{"compound": "α-cristobalite SiO2(101) with 4.9 NH2 per nm²", "system": "band of the N-H stretch of weakly hydrogen-bonded NH2 bonded to Hf and Si (the higher in wavenumber of 2 such; one mode per cell) at the reacting site after the step N-H* + Hf(NEtMe)4 → N-Hf(NEtMe)3* + HNEtMe, 1.6 nm² cell", "method": "DFT (PBEsol)", "remark": "one of several forms of this termination; the product may have lower forms", "average length of the stretching bonds [Å]": 1.033}